r²SCAN+rVV10 predicts that the reaction AlCH3(g) + H* → AlH(CH3)* (insertion in a surface bond) at a surface Al atom on hydrogen-terminated AlN(0001) surface (H-covered to 0.75 monolayer, 1.00 nm² periodic surface cell) has a ZPE contribution to the surface reaction barrier E_a, referenced to the adsorbed reactant of -0.06 eV, a difference in zero-point energy between the transition state and the separated reactants of 0.07 eV, a zero-point energy correction to the adsorption energy before reaction of 0.13 eV and a ZPE correction to the reaction energy, separated reactants → product of 0.09 eV.

RPBE on r²SCAN+rVV10 geometries predicts that one Ag atom on free-standing pristine monolayer 1H-WSe2, at 4% biaxial tension (remark: not checked against measurements) has a penetration barrier through the sheet from the landing site of 2.84 eV.

hybrid DFT (HSE06) predicts that Ca on Zr's site next to a vacancy of O in monoclinic ZrO2 (P21/c) (charge +1, spin 1/2, on the O site with 3 Zr at a mean 2.09 Å, about C1 symmetry, nucleus: O with 2 Zr at 1.98 to 2.08 Å and 1 Ca at 2.27 Å, 2.83 Å from the atom with the most spin) (remark: this charge is never the stable one) has an isotropic hyperfine parameter a for ¹⁷O of -5.84 MHz, an electron–nuclear dipolar coupling constant T for ¹⁷O (A∥ = A_iso + 2T) of -5.44 MHz, a nuclear quadrupole coupling constant of ¹⁷O of 1.36 MHz, a η of 0.56, a Voronoi spin population of the atom of 0.030 electrons and a site-projected net spin of s character (PAW sphere) of 0.001 electrons.

RPBE-D3(0) on r²SCAN+rVV10 geometries gives one B atom on suspended 1H-WS2 monolayer with a closest-spaced top–bottom pair of S vacancies (remark: barely checked against measurements) an adsorption energy E_ads at the most favourable site (referenced to the free atom, positive means bound) of 5.11 eV and a lowest-energy-site energy relative to adsorption on the pristine layer of -3.08 eV.

LAK with a full core hole on r²SCAN geometries gives a random O atom in amorphous InGaZnO4 quenched at 3 K/ps (pristine) (remark: such values missed their lab check; a learned potential made the glass) an O K-edge absorption onset averaged over the 7 sites bonded to 1 In and 2 Ga (0.25 Mb threshold, 1 eV broadening, calibrated to the measured ZnO peak) of 532.35 eV, an O K-edge onset for O bonded to 1 In + 1 Ga + 1 Zn (σ = 0.25 Mb, 1 eV broadening, calibrated to expt. ZnO peak, avg. of 8 sites) of 531.92 eV, an O K-edge onset for O bonded to 1 In + 1 Ga + 2 Zn (σ = 0.25 Mb, 1 eV broadening, calibrated to expt. ZnO peak, avg. of 4 sites) of 532.40 eV, an O K-edge absorption onset averaged over the 3 sites bonded to 1 In and 3 Zn (0.25 Mb threshold, 1 eV broadening, calibrated to the measured ZnO peak) of 531.91 eV, a centre of gravity of the oxygen K-edge absorption spectrum over 528–548 eV, with 1 eV broadening and calibration to the measured peak of ZnO, averaged across 64 sites of 538.50 eV and a normalized first moment of the O K-edge XAS over 528–548 eV (1 eV broadening, energy axis aligned to the experimental ZnO peak, lowest of 64 sites) of 537.64 eV.

HISS gives Pb_Cd in CdTe (spin magnetic moments of 0 and 1 μB in charge states +2 and +1, respectively) (remark: such values missed their lab check) an emission FWHM at 0 K for electron capture in charge state +2 of 0.17 eV.

harmonic transition-state theory on r²SCAN+rVV10//rev-vdW-DF2 gives the reaction CH2C* → CH2* + C* on Ir(100) (remark: the same calculation in rev-vdW-DF2 missed its lab check on barriers) a log10 of the forward rate constant in s⁻¹ at 200 °C of -1.4, a log10 of the forward rate constant in s⁻¹ at 300 °C of 1.2, a log10 of the forward rate constant in s⁻¹ at 400 °C of 3.0 and a common logarithm of the rate constant of the back reaction in s⁻¹ per site, at 300 °C and unit coverages of -1.0.

HSE06 ΔSCF on r²SCAN+rVV10 geometries predicts that an F atom (bonded to Zn of the surface) of reacted ClF3 (split into ClF2 (on O and Zn) and F (on Zn)) on hydroxylated (0001) surface of wurtzite ZnO with 5.6 bridging OH groups per nm² (at a coverage of 0.92/nm²) (remark: not checked against measurements; the slab has an unscreened polarization field; other products may be lower) has a F 1s BE shift from the 3-atom average of F bonded to Cl in gas-phase ClF3 of -6.52 eV.

HSE06 on r²SCAN geometries gives a Ga atom (bonded to 4 O; 3.80 Å from the defect) at an O vacancy holding two H (charge +2; as one H on metal and a hydroxyl; the missing O was bonded to 2 Ga and 2 Zn; nearest metals Zn at 1.5 Å, Ga at 1.9 Å, Zn at 2.2 Å, Ga at 2.3 Å and Ga at 3.3 Å) in In-Ga-Zn oxide (amorphous, 1:3:2 metal atomic ratio) (remark: such values missed their lab check; a learned potential made the glass) a nuclear quadrupole coupling constant C_Q of ⁷¹Ga of -19.1 MHz.

r²SCAN+rVV10 gives a 3-atom gold cluster supported on monolayer PtSe2 in the 1T phase (most favorable stacked or standing-up configuration) a shortest Au-Au distance in the cluster of 2.55 Å, a d_min(Se_surf) of 2.44 Å, a total Bader charge of the cluster of 0.00 e, a Hirshfeld net spin population N↑ − N↓ of the cluster of 0.0 μ_B and an adhesion energy relative to the free cluster frozen in its supported geometry (positive = bound) of 2.95 eV.

DFT (r2SCAN) gives a Ga atom (bonded to 5 O; 3.38 Å from the defect) at interstitial H (charge -1; as H on metal; nearest metals Zn at 1.7 Å, Ga at 1.9 Å, Zn at 2.4 Å, Ga at 2.5 Å and In at 3.4 Å) in In-Ga-Zn oxide (amorphous, 1:2:1 metal atomic ratio) (remark: not checked against measurements; a learned potential made the glass; usually not the lowest form at this charge; without the cell's charged background, about 0.2 eV higher per unit of positive charge; with the core hole its sign may differ) a Ga 1s binding energy shift in the initial-state approximation, relative to the Ga mean in the pristine film of -0.02 eV and a ΔE_B(Ga 1s, initial state) with respect to the same site in the defect-free cell of -0.07 eV.

DFT (PBEsol) predicts that polar orthorhombic (Pca21) HfO2 with Y on 6.25% of the cation sites and P on 6.25% of the cation sites (stress-free, one quasi-random Hf28Y2P2O64 cell, uniform polarization reversal with oxygen crossing the cation planes, through Pbcm) (remark: not checked against measurements) has an activation barrier for ferroelectric switching of 188.6 meV per formula unit, a ΔE(reversed − initial), same dopant site occupancy of -2.3 meV per formula unit and a P_s = ΔP/2 along the c axis of 82.0 μC/cm2.

rev-vdW-DF2 predicts that a single Mg adatom on monolayer MoSe2 (unreacted with the surface) (remark: the same calculation in r2SCAN+rVV10 missed its lab check) has a −E_ads, relative to the free atom (positive for stable adsorption) of 0.36 eV.

harmonic transition-state theory on RPBE//rev-vdW-DF2 predicts that the reaction (CH3)3CNH2* → (CH3)3CNH* + H* on Mo(110) precovered with 3.6 PF3 per nm² (1.12 nm² cell) (remark: may be too fast, as any rise to the separated fragments isn't counted) has a log10 of the forward rate constant in s⁻¹ at 200 °C of 2.6, a log10 of the forward rate constant in s⁻¹ at 300 °C of 4.4 and a log10 of the forward rate constant in s⁻¹ at 400 °C of 5.6.

r²SCAN on HSE06 geometries predicts that Tc on the Hf site in monoclinic hafnium dioxide (No. 14) (charge -2, spin 1/2, about C1 symmetry, nucleus: Tc with 6 O at 2.07 to 2.33 Å, part of the defect and with the most spin) (remark: transition-metal guests' couplings missed their lab check; the orbital term is left out, and may be large) has a ⁹⁹Tc Fermi contact coupling of -429 MHz and a ⁹⁹Tc dipolar hyperfine constant b (A∥ = a + 2b) of 68.5 MHz.

r²SCAN+rVV10 predicts that Pca2₁ Hf0.5Zr0.5O2 with Sc on 6.25% and P on 6.25% of the cation sites (zero external stress, one Hf14Zr14Sc2P2O64 SQS supercell, one domain, index 1 for the long axis and 3 for the polar axis, pointing along P relative to fluorite) (remark: not checked against measurements; uncertain, as one strain is very soft; linear only in small strains) has a d31 of -0.9 pm/V, a d32 of -3.9 pm/V, a d15 of 5.3 pm/V and a d24 of 10.3 pm/V.